Simulation summary

| Formula | Case | Functional | Remark | Surface stress along the cell's 3.04 Å edge (positive if tensile) [N/m] | Surface stress perpendicular to the cell's 3.04 Å edge (positive if tensile) [N/m] | Magnitude of the shear surface stress along the cell's 3.04 Å edge [N/m] |
|---|---|---|---|---|---|---|
| a free-standing (100) film of 6 cation layers cut from β (C2/m) Ga2O3 | indexed on a 12.2 × 3.0 × 5.8 Å cell, bare | r2SCAN+rVV10 | not checked against measurements | 3.33 | 1.52 | 0.00 |